Q: What does r²SCAN+rVV10//rev-vdW-DF2 give for SiH2SiH2/TaSi2(10-12) (Si-terminated) (remark: the same calculation in rev-vdW-DF2 missed its lab check; an adsorbate has partly split)?
A: The E_form using SiH4 gas and H2 gas as references is -1.60 eV.

Task: estimate the r²SCAN+rVV10 result for the reaction [C2H2N3]* + HfCl4 → Cl* + [C2H2N3]HfCl3 at a full inhibitor layer of 1,2,4-triazole (bound by triazole + OH* → C2H2N3* + H2O; 3.4 per nm²) on amorphous SiO2 film surface with an areal OH density of 4.1/nm² (supercell area of 1.45 nm²) (remark: not checked against measurements; one patch of a glass that a learned potential made; the slab has a lower form).
Answer: ΔE, separated reactants → adsorbed products -0.63 eV and overall reaction energy, separated reactants to separated products 0.23 eV

Q: What does RPBE//rev-vdW-DF2 give for the step with initial state cyclo[C(CHC)CCCHCH]* and final state CCHCHC(C)CHC* on Ru (0001)?
A: The barrier height from the adsorbed reactant to the transition state is 0.17 eV.

Task: estimate the LAK on r²SCAN geometries result for an O atom (bonded to 4 Zn at 1.94 to 2.05 Å) in amorphous In-Zn-O with In:Zn = 1:5 (defect-free, melt-quenched sample 2) (remark: such values missed their lab check; a learned potential made the glass; the sign means little, as η is near 1).
Answer: ¹⁷O NMR quadrupolar coupling parameter C_Q 2.03 MHz